First-principles data

At the EAM (force field) level, orthorhombic Ti₂Pd₃ (001) (Cmcm) (film thickness 6.8 Å) (remark: doubtful: the cell's symmetry or starting geometry may have kept it from a lower structure) shows a γ_surf of 1.54 J m-2.
According to SCAN, trigonal ZrTa₂C₃ (P-3m1) has a density of states N(E) averaged over approximately EF ± 0.4 eV of 0.273 states/eV per atom.
At the r²SCAN+D3(BJ) level, trigonal Pt₆Se₅STe₆ (P31m) (remark: doubtful) shows a density of states N(E) averaged over approximately EF ± 0.4 eV of 0.323 states/eV per atom.
According to DFT (PBE), cotunnite lead difluoride (010) (film thickness 7.8 Å) has a γ_surf of 0.20 J m-2.
According to DFT (PBEsol), cubic CsRbSnI₆ (F-43m) has a bulk modulus B0 of 12 GPa.
According to revPBE, a 2D sheet of ordered CrI₀.₅Cl₂.₅ (remark: doubtful) has an electron affinity (EA) of 4.93 eV.
According to DFT (PBE), zirconium at the yttrium position in rhombohedral LaYAl₂O₆ (R32) (1-in-4 replacement) has an energy of substitution of 3.36 eV.
At the r²SCAN+rVV10 level, trigonal Pb₂SnSeTe₂ (10-10) (P-3m1) (film thickness 3.9 Å) shows a WF of 4.09 eV.
According to DFT (PBEsol), CdSnP2 (R3m) has a lowest zone-centre optic mode frequency (negative when imaginary) of 48.43 1/cm.
At the r2SCAN meta-GGA level, tetragonal barium ferroniobate (P4/mmm) (remark: not the ground state) shows a unit cell dimension a of 4.032 Å and a c-axis lattice parameter of 8.270 Å.
At the DFT (PBEsol) level, orthorhombic ordered Hf₀.₅Ti₀.₅O₂ (Pmc2₁) shows an average volume per atom of 18.3 Å³/atom.
At the DFT (PBE) level, the (100) surface of AgCuAs2S2 (Pmn21) (5.8 Å film) shows a γ_surf of 0.26 J m-2.
According to r2SCAN meta-GGA, NiSbS (P213) has a density of states N(E) averaged over approximately EF ± 0.4 eV of 0.429 states/eV per atom.
At the r2SCAN meta-GGA level, Si2Ge3C7 (Cm) (remark: doubtful: the cell and its end members may not have kept one structure) shows a mixing energy relative to Si₅C₇ and Ge₅C₇ in the Cm structure of 22.65 meV atom⁻¹.
According to LAK, nickel at the platinum position (site 1 of 3) in tetragonal Pt₃Al (P4/mbm) (1-in-24 replacement) (remark: doubtful: it includes the strain energy of another functional's geometry) has an energy of substitution of 0.15 eV.
At the rVV10 level, a 2D sheet of monoclinic W₂MoS₆ (Cm) (3 layers thick) shows an average distance from each atom to its closest neighbor of 2.436 Å, a vertical distance between the top and bottom atoms of 15.62 Å and an average spacing between adjacent layers of 6.228 Å.